First-principles data

## hafnium platinum oxide (HfPt2O6) (#162)
HISS results
mean electron effective mass: 0.73 m_e

## Cs2GeCl5Br (#107)
r2SCAN+SOC results
mean electron effective mass: 0.69 m_e

## Be2SeTe (#122)
HSE03 results
remark: doubtful
mean electron effective mass: 0.33 m_e

## Ba3SrCa4Sn4 intermetallic (#6)
DFT-r2SCAN results
mean electron effective mass: 0.26 m_e

## magnesium zinc oxide (MgZn5O6) (#12)
DFT-r2SCAN results
mean electron effective mass: 0.24 m_e

## calcium manganese iodide (Ca2MnI6) (#162)
rVV10 results
remark: doubtful
mean electron effective mass: 2.45 m_e

## In5Ga3Te2Se4S2 (#6)
rev-vdW-DF2 results
mean electron effective mass: 0.08 m_e

## Pb3Hg3SeTe5 (#8)
DFT-r2SCAN results
mean electron effective mass: 0.31 m_e

## Mg2Cd2Te3S (#8)
DFT-PBEsol results
mean electron effective mass: 0.14 m_e

## Al4PAsSb2 (Cm)
DFT-PBEsol results
mean electron effective mass: 0.34 m_e

## calcium manganese mercury oxide (Ca4MnHgO6) (#12)
BLYP+U results
mean electron effective mass: 0.48 m_e

## KNa7O4 (Imm2)
DFT-PBEsol results
mean electron effective mass: 0.30 m_e

## Cs4HF2Br (#47)
DFT-PBEsol results
mean electron effective mass: 0.58 m_e

## gallium scandium nitride (Ga5ScN6) (#12)
GLLB-SC results
mean electron effective mass: 0.40 m_e

## Li2Y2I5Br3 (#8)
r2SCAN+D3(BJ) results
remark: doubtful
mean electron effective mass: 0.98 m_e

## Ag2SiS3 (#36)
DFT-PBEsol results
mean electron effective mass: 0.20 m_e

## AgCd2AlS4 (I-42m)
r2SCAN-L results
mean electron effective mass: 0.20 m_e

## Zn3STeSe (Cc)
vdW-DF-cx results
mean electron effective mass: 0.11 m_e

## Hf2ZrS3Se3 (#157), two-dimensional (2D) nanosheet, layer count 3
DFT-r2SCAN results
mean electron effective mass: 0.45 m_e

## lithium copper chloride (Li3CuCl4) (#160)
DFT-PBEsol results
mean electron effective mass: 0.43 m_e

## SiGeBi2Te6 (P31m)
r2SCAN+D3(BJ) results
mean electron effective mass: 0.21 m_e

## Bi2Sb4S4Te5 (#8), two-dimensional (2D) nanosheet, layer count 2
r2SCAN+D3(BJ) results
mean electron effective mass: 0.14 m_e

## Ba2Bi2O2Te3 (#12)
r2SCAN+D3(BJ) results
remark: doubtful
mean electron effective mass: 0.29 m_e

## Al4InP2Sb3 (Imm2)
DFT-PBEsol results
mean electron effective mass: 0.39 m_e

## Cu3AgSb4S8 (#6)
DFT-PBEsol results
mean electron effective mass: 0.61 m_e

## O3-nickel dioxide
HSE12 results
mean electron effective mass: 0.87 m_e

## Sr4CaS5 (I4/mmm)
DFT-r2SCAN results
remark: doubtful
mean electron effective mass: 0.42 m_e

## In2S3 (Cmc21)
rVV10 results
mean electron effective mass: 0.12 m_e

## Cs2PtF4Br2 (#139)
DFT-r2SCAN results
mean electron effective mass: 0.45 m_e

## WMo4S10 (Cm)
HSE06+D3(BJ) results
remark: doubtful
mean electron effective mass: 0.56 m_e

## indium tantalum niobium oxide (In2TaNbO8) (#3)
TM results
mean electron effective mass: 1.20 m_e

## BaAl2Se2Te2 (#66)
mBEEF results
mean electron effective mass: 0.50 m_e